Simulation summary

compound  system  method  remark  result
Ag at the Σ5 (210)[001] symmetric tilt grain boundary in bcc Mo  one solute atom per 0.89 nm²  DFT (PBEsol)  the same calculation in r2SCAN missed its lab check  segregation energy at the most stable site, relative to a substitutional site in bulk Mo (negative = favorable segregation) -1.08 eV
W at the Mo(110)/TiN(111) coincidence interface with N-terminated TiN  solute at the most compressed of the Mo sites, 0.98 nm² of interface per solute, matching 14:13 surface unit cells, rotated 0.8°, TiN at 0.2% and -2.7% strain  DFT (r2SCAN)  not checked against measurements; an idealized interface, with no sites tried inside the TiN  E_seg vs. substitutional solute in bulk Mo (E_seg < 0: segregation favored) 0.23 eV